First-principles data

Task: estimate the transition-state theory on rev-vdW-DF2//r2SCAN+rVV10 result for the reaction [C4H9S]* + ZrCl4 → Cl* + [C4H9S]ZrCl3 at a full inhibitor layer of butanethiol (bound by BuSH → C4H9S* + ½ H2; 6.1 per nm²) on clean W(110) (surface cell area 1.48 nm², p = 10 Pa) (remark: not checked against measurements; from a constrained structure, not a true saddle; the top may be a constrained point on the way into the layer; with estimated vibrations).
Answer: common logarithm of the forward reaction rate coefficient (per second, from the adsorbed state) at 250 °C -27.6

Task: estimate the transition-state theory on rev-vdW-DF2//r2SCAN+rVV10 result for the reaction Ru(acac)2(CO)2 → Ru(acac)(CO)2* + acac* (Ru(acac)2(CO)2 = bis(acetylacetonato)dicarbonylruthenium) on hydroxylated monoclinic ZrO2 (-111) surface with a bridging OH density of 4.5 nm⁻² (surface cell area 1.33 nm², p = 10 Pa) (remark: this method missed its lab check on sticking probabilities; a higher saddle may lie on the way; crowded by its periodic images; includes a rearrangement of the surface; the adsorbed molecule has a nearly broken bond).
Answer: Arrhenius activation energy at 250 °C, relative to the adsorbed state 1.35 eV, common logarithm of the forward reaction rate coefficient (per second, from the adsorbed state) at 250 °C 1.0 and log10 of the forward rate per site in s⁻¹ at 250 °C, ignoring the reverse reaction -1.3

Q: What does r2SCAN+rVV10 give for an inhibitor layer of benzaldehyde (bound by benzaldehyde → benzaldehyde*) on clean TiN(100) (surface cell area 1.78 nm²) (remark: this method missed its lab check on layers' densities and losses; some of the full layer's molecules are radicals)?
A: The saturation coverage, until sites run out or further molecules gain over 0.5 eV less than the first is 2.2 molecules per nm².

Q: What does optB88-vdW//r2SCAN+rVV10 give for MoCl5 adsorbed on a full inhibitor layer of ethanol (bound by EtOH + OH* → C2H5O* + H2O; 3.4 per nm²) on amorphous WO3 surface bearing 4.1 OH groups per square nanometer, a model of the native oxide on W metal (surface cell area 1.46 nm²) (remark: not checked against measurements; one patch of a glass that a learned potential made)?
A: The molecular ΔE_ads (negative for binding) is -1.14 eV.

Q: What does transition-state theory on r2SCAN+rVV10 give for the reaction MoH(C5H5)2* + H2 → MoH2(C5H5)* + CpH on product state of O-H* + MoCp2H2 → O-MoH(C5H5)2* + H2 on a-Ta2O5 at 4.7 OH nm⁻² (surface cell area 1.27 nm², p = 10 Pa) (remark: not checked against measurements; one patch of a glass that a learned potential made; the precursor's own reaction is doubtful; the slab has a lower form)?
A: The log10 of the site-normalized net reaction rate in s⁻¹ at 150 °C, with competing channels neglected is -20.5, the log10 of the site-normalized net reaction rate in s⁻¹ at 250 °C, with competing channels neglected is -16.1, the log10 of the site-normalized net reaction rate in s⁻¹ at 350 °C, with competing channels neglected is -13.1 and the log10 of the site-normalized net reaction rate in s⁻¹ at 450 °C, with competing channels neglected is -10.9.

Q: What does transition-state theory on optB88-vdW//r2SCAN+rVV10 give for bis(ethylcyclopentadienyl)ruthenium adsorbed on a full inhibitor layer of imidazole (bound by imidazole → C3H3N2* + ½ H2; 4.4 per nm²) on clean Ru(0001) (surface cell area 1.57 nm², p = 10 Pa) (remark: not checked against measurements; with estimated vibrations)?
A: The log10 θeq of the intact molecule at 250 °C, neglecting reactions is -6.0.

Task: estimate the transition-state theory on r2SCAN+rVV10 result for the reaction Ru(EtCp)2 → Ru(EtCp)* + EtCp* (Ru(EtCp)2 = bis(ethylcyclopentadienyl)ruthenium) at a full inhibitor layer of butanethiol (bound by BuSH → C4H9S* + H*; 4.4 per nm²) on bare NiSi(010) surface, indexed in Pnma with b as the shortest axis (surface cell area 1.13 nm², p = 10 Pa) (remark: not checked against measurements; a structure isn't fully relaxed; a surface atom is drawn up, over an unknown barrier; from a constrained structure, not a true saddle; other bonds change too; the final products' energy is unknown; the inhibitors move aside, over an unknown barrier; the slab has a lower form; with estimated vibrations).
Answer: log10 of the site-normalized net reaction rate in s⁻¹ at 150 °C, with competing channels neglected -69.8, log10 of the site-normalized net reaction rate in s⁻¹ at 250 °C, with competing channels neglected -56.7 and log10 of the site-normalized net reaction rate in s⁻¹ at 350 °C, with competing channels neglected -47.8

Task: estimate the r2SCAN+rVV10 result for the reaction O-H* + InMe3 → O-InMe2* + CH4 (InMe3 = trimethylindium) at a full inhibitor layer of (dimethylamino)trimethylsilane (bound by SiMe3(NMe2) + H* → SiC3H9* + C2H7N; 2.7 per nm²) on amorphous Al2O3 with 7.2 OH per nm² (1.11 nm² cell) (remark: not checked against measurements; one patch of a glass that a learned potential made; the slab has a lower form).
Answer: reaction energy from the separated reactants to the adsorbed products -2.22 eV

Q: What does ωB97M-V//r2SCAN+rVV10 give for the reaction O-H* + HfCl4 → O-HfCl3* + HCl on Si0.5Ge0.5(100), with OH on each dimer's Si and H on its Ge, on alternate sides of the row (1.22 nm² cell) (remark: r2SCAN+rVV10 missed its lab check on barriers; one random arrangement of the alloy)?
A: The activation energy from the adsorbed state is 0.92 eV and the TS energy relative to separated reactants is -0.44 eV.

Task: estimate the transition-state theory on HSE06-D3(BJ)//r2SCAN+rVV10 result for the reaction Mo(NtBu)2(NMe2)* + H2 → MoH(NtBu)2* + HNMe2 on amorphous MoO3 with 4.1 OH per nm² (a model of molybdenum's native oxide), carrying the product of O-H* + Mo(NtBu)2(NMe2)2 → O-Mo(NtBu)2(NMe2)* + HNMe2 (surface cell area 1.46 nm², p = 10 Pa) (remark: not checked against measurements; from a constrained structure, not a true saddle; one patch of a glass that a learned potential made; with estimated vibrations).
Answer: log10 of the site-normalized net reaction rate in s⁻¹ at 150 °C, with competing channels neglected -7.3, log10 of the site-normalized net reaction rate in s⁻¹ at 250 °C, with competing channels neglected -5.1, log10 of the site-normalized net reaction rate in s⁻¹ at 350 °C, with competing channels neglected -3.7 and log10 of the site-normalized net reaction rate in s⁻¹ at 450 °C, with competing channels neglected -2.6

Task: estimate the rev-vdW-DF2//r2SCAN+rVV10 result for the reaction Si-H* + Hf(MeCp)2Me(OMe) → Si-Me* + HfH(MeCp)2(OMe) (Hf(MeCp)2Me(OMe) = methoxo(methyl)bis(methylcyclopentadienyl)hafnium) on Si(110) covered by a monolayer of hydrogen (one atom bound to each uppermost Si) (surface cell area 1.25 nm²) (remark: r2SCAN+rVV10 missed its lab check on barriers).
Answer: activation energy from the adsorbed state 2.02 eV and TS energy relative to separated reactants 1.45 eV

Q: What does r2SCAN+rVV10 give for the reaction Ru(tmm)(CO)3 → Ru(tmm)(CO)2* + CO (Ru(tmm)(CO)3 = tricarbonyl(trimethylenemethane)ruthenium) on Cl-terminated monoclinic HfO2(-111) (2.3 terminal and 6.9 bridging Cl nm⁻²) (surface cell area 1.31 nm²) (remark: includes the strain of a crowded layer)?
A: The newly formed Ru-Cl bond length in the product is 2.54 Å.

Q: What does transition-state theory on optB88-vdW//r2SCAN+rVV10 give for the reaction [C6H5N]H* + Ru(EtCp)2 → [C6H5N]Ru(EtCp)* + EtCpH (Ru(EtCp)2 = bis(ethylcyclopentadienyl)ruthenium) at a full inhibitor layer of aniline (bound by aniline → C6H6N* + H*; 1.4 per nm²) on dried a-SiO2 with strained, exposed Si sites and 1.4 free OH/nm² (surface cell area 1.45 nm², p = 10 Pa) (remark: not checked against measurements; one patch of a glass that a learned potential made; the slab has a lower form; with estimated vibrations)?
A: The Arrhenius activation energy at 250 °C, relative to the adsorbed state is 2.83 eV, the common logarithm of the forward reaction rate coefficient (per second, from the adsorbed state) at 250 °C is -16.2, the log10 kr (reverse reaction, kr in s⁻¹) at 250 °C is 3.2, the Ea for desorption of the gaseous product (Arrhenius, 250 °C) is 0.96 eV, the log10 k_des (k_des in s⁻¹) for the gaseous product at 250 °C is 11.3 and the log10 of the reaction probability at 250 °C is -23.7.

Task: estimate the RPBE//r2SCAN+rVV10 result for the reaction C2H2N3* + H2O → triazole + OH* at a full inhibitor layer of 1,2,4-triazole (bound by triazole → C2H2N3* + ½ H2; 5.4 per nm²) on clean Cu(111) (surface cell area 1.48 nm²) (remark: r2SCAN+rVV10 missed its lab check on layers' densities and losses).
Answer: E(separated products) − E(separated reactants) -0.68 eV

Q: What does r2SCAN+rVV10 give for bis(ethylcyclopentadienyl)ruthenium adsorbed on a full inhibitor layer of aniline (bound by aniline + OH* → C6H6N* + H2O; 4.3 per nm²) on amorphous InGaZnO4 surface with an OH density of 6.9 nm⁻² (surface cell area 1.16 nm²) (remark: one patch of a glass that a learned potential made; the slab has a lower form)?
A: The shortest H···H distance between the molecule and an inhibitor is 2.08 Å, the precursor Ru height above the top non-hydrogen atom of the undisturbed layer is 1.7 Å and the q_Bader of the adsorbed molecule is -0.01 e.

Task: estimate the r2SCAN+rVV10 result for the reaction O-H* + hexyne → O-(hexyne·H)* (with one of the surface's O pulled off it and onto the C; hexyne = 3-hexyne) on Cu2O(100) with 5.6 bridging OH per nm² (a model of copper's native oxide) (1.43 nm² cell) (remark: not checked against measurements).
Answer: reaction energy from the separated reactants to the adsorbed products -1.62 eV

Task: estimate the ωB97M-V//r2SCAN+rVV10 result for the reaction O-H* + Si(nPr)(OMe)3 → O-Si(nPr)(OMe)2* + MeOH (Si(nPr)(OMe)3 = trimethoxy(propyl)silane) on (0001) surface of β-Si3N4 with 6.0 OH and 6.0 NH groups per square nanometre (surface cell area 1.50 nm²) (remark: not checked against measurements; the slab has a lower form).
Answer: reaction energy from the separated reactants to the adsorbed products -0.91 eV, E(separated products) − E(separated reactants) -0.82 eV and reaction energy for desorption of the gaseous product 0.10 eV

Q: What does r2SCAN+rVV10 give for the reaction Ru(acac)2(CO)2 → Ru(acac)(CO)2* + acac* (Ru(acac)2(CO)2 = bis(acetylacetonato)dicarbonylruthenium) on clean Pt(111) (surface cell area 1.67 nm²) (remark: this method missed its lab check on barriers; a higher saddle may lie on the way; its electronic state is in doubt; the adsorbed molecule has a nearly broken bond; the saddle may be that of another motion)?
A: The activation energy from the adsorbed state is 1.05 eV.

Q: What does transition-state theory on r2SCAN+rVV10 give for MoCl5 adsorbed on a full inhibitor layer of (dimethylamino)dimethyl(3,3,3-trifluoropropyl)silane (bound by SiMe2(C2H4CF3)(NMe2) → SiC7H15NF3* + ½ H2; 2.0 per nm²) on clean Mo(110) (surface cell area 1.54 nm²) (remark: not checked against measurements; the adsorbed precursor is ionized, so this holds only at about one per cell; with estimated vibrations)?
A: The activation energy of non-dissociative desorption at 400 °C (Arrhenius) is 2.10 eV, the log10(A_des / s⁻¹) for molecular desorption at 400 °C is 16.8, the log10 of the first-order rate constant for molecular desorption in s⁻¹ at 250 °C is -3.4, the log10 of the first-order rate constant for molecular desorption in s⁻¹ at 400 °C is 1.1 and the log10 of the first-order rate constant for molecular desorption in s⁻¹ at 550 °C is 4.0.

Q: What does r2SCAN+rVV10 give for the reaction MoOF3* + H2 → MoHOF2* + HF on wurtzite CoO(0001) with 5.7 bridging OH per nm² (a model of cobalt's native oxide), carrying the product of MoOF4 → MoOF3* + F* (1.40 nm² cell) (remark: the precursor's own reaction is doubtful; the saddle covers only part of the step)?
A: The zero-point correction to the TS energy referenced to the separated reactants is 0.10 eV.

Q: What does r2SCAN+rVV10 give for the reaction Ru(EtCp)2 → Ru(EtCp)* + EtCp* (Ru(EtCp)2 = bis(ethylcyclopentadienyl)ruthenium) at a full inhibitor layer of aniline (bound by aniline + OH* → C6H6N* + H2O; 4.9 per nm²) on hydroxylated w-ZnO(0001) with 5.6 bridging OH nm⁻² (surface cell area 1.44 nm²) (remark: not checked against measurements; from a constrained structure, not a true saddle; the polar slab has an unscreened field)?
A: The TS energy relative to separated reactants is 8.85 eV, the activation energy from the adsorbed state is 9.63 eV and the inhibitor-induced shift in transition-state energy (inhibited minus uninhibited surface, each at its best site) is 8.43 eV.

Q: What does optB88-vdW//r2SCAN+rVV10 give for MoO2Cl2 adsorbed on a full inhibitor layer of bis(dimethylamino)dimethylsilane (bound by SiMe2(NMe2)2 → SiC4H12N* + C2H6N*; 1.3 per nm²) on clean C54-TiSi2(001) surface (surface cell area 1.57 nm²) (remark: not checked against measurements; includes a rearrangement of the surface; the slab has a lower form)?
A: The molecular ΔE_ads (negative for binding) is -4.63 eV.

Task: estimate the rev-vdW-DF2//r2SCAN+rVV10 result for the reaction [C2H6N]* + HfCl4 → Cl* + [C2H6N]HfCl3 at a full inhibitor layer of bis(dimethylamino)dimethylsilane (bound by SiMe2(NMe2)2 → SiC4H12N* + C2H6N*; 1.3 per nm²) on uncovered cubic TaN(100) in a distorted form (surface cell area 1.54 nm²) (remark: not checked against measurements; its electronic state is in doubt; the ideal slab's distortion is peculiar to this cell).
Answer: E(separated products) − E(separated reactants) -0.33 eV